bare Cu(111), surface Cu atom (bonded to 9 Cu, and to C of the adsorbate; 0.1 Å above the adsorbate-free surface's top heavy atom; Cu-Cu 2.50 to 2.59 Å, Cu-adsorbate C 2.40 Å; one of 2 alike) beside reacted Cr(CO)6 (split into C5CrO5 (on Cu) and CO (on Cu)), coverage 1.14 per nm² / RPBE ΔSCF on r2SCAN+rVV10 geometries (remark: its lab check passed, but had no case like this; other products may be lower) / Fermi-referenced Cu 2p3/2 XPS binding energy calibrated to a single measured peak: 932.66 eV / copper 2p3/2 core-electron binding energy shift (ΔCEBE) from the same level in the substrate: -0.15 eV